Calculated properties

crystal	space group	system	theory	energy relative to the unstrained structure [meV per atom]	mean biaxial stress (tension positive) [GPa]
Pd1 S2	Pbca	-1.6% (001) biaxial strain	vdW-DF-C09	2.116	-1.285